PbMgO2 (P4/nmm, No. 129), under uniaxial strain of +1.6% in the [001] direction | PBEsol (remark: without LO-TO splitting) | ω_max(Γ) 645 cm⁻¹
4H-SnSe2 (P63mc) | PBE+D3(BJ) | mass density 5.994 g/cm³ | mean NN distance 2.732 angstrom | lattice constant a 3.839 angstrom | lattice constant c 12.01 angstrom | mean distance d_avg of the 3 nearest atoms from the Se site 2.733 angstrom; vs experimental value: SnSe2 (trigonal, P-3m1): density = 6.01 g/cm³
KBiSn2O6 (Amm2) | SevenNet-l3i5 (machine-learned potential) | volume 14.1 Å³ per atom
Sr2GdTaO6 (strontium gadolinium tantalate) (P21/c, No. 14) | PBE+U | volume 14.7 Å³ per atom
Si2CGe (Pmn21, No. 31), -0.75% biaxial strain parallel to (001) | PBEsol | longest C–neighbour distance in the first coordination sphere 1.971 angstrom | strain perpendicular to the (001) plane 0.673 %
2H-WSSe (P63mc) | GFN1-xTB (tight binding) | electron effective mass m* 0.62 m0
LiPSe2 (Cm, No. 8) | PBE | electron effective mass m* 0.06 m0
ZnEuSi (Immm, No. 71), (100)-plane biaxial strain: +1.6%, cell clamped out of plane | PBEsol | net magnetic moment μ 2.33 μ_B/atom
Al2HgS4 (P-42m, No. 111) | LDA (remark: doubtful: it includes the strain energy of another functional's geometry) | E_form -0.98 eV atom⁻¹
MgGaAlSe4 (R3m, No. 160) | PBE | Voigt–Reuss–Hill shear modulus 15.92 GPa | modulus of elasticity (Hill average) 41.38 GPa | elastic constant C11 74.91 GPa | elastic constant C12 34.07 GPa | elastic constant C13 14.89 GPa | elastic constant C33 47.27 GPa
ZnMg2STe2 (P3m1, No. 156) | MACE-MPA-0+D3(BJ) (machine-learned potential) | volume 28.5 Å³ per atom
CoRhFe2 (P4/mmm, No. 123), shear strain of +1.12% between the [100] and [001] directions | PW91 | electronic density of states near the Fermi level (within about 0.2 eV) 0.888 states/eV per atom | average electron speed at the Fermi level 2.767 10⁵ m/s | spin polarization P close to the Fermi level -65.40 % | maximum atom-resolved spin moment 2.874 Bohr magnetons
NbTaTiN3 (Pmm2, No. 25) | LDA (remark: doubtful: it includes the strain energy of another functional's geometry) | E_form -1.88 eV atom⁻¹
HfSe2, sheet | HSE06 | IP 6.10 eV
HfGeSi2O8 (Pmm2, No. 25) | r2SCAN+rVV10 | E_form -2.52 eV atom⁻¹
TaPbS2 (P63/mmc), -1.6% biaxial strain in the (0001) plane | PBE | strain perpendicular to the (0001) plane 0.534 %